Formula; Space group; Theory; Modulus of rigidity (Hill average) [GPa]; Young's modulus (Voigt–Reuss–Hill average) [GPa]; Poisson's ratio ν_H in the Hill approximation; Vickers hardness (empirical model) [GPa]; Longitudinal acoustic velocity (polycrystalline average) [km s⁻¹]; Polycrystalline shear wave velocity [km s⁻¹]
SnGe₂N₄; Imma; PET-OMAD-S (machine-learned potential); 113.2; 286.0; 0.263; 17.09; 7.155; 4.055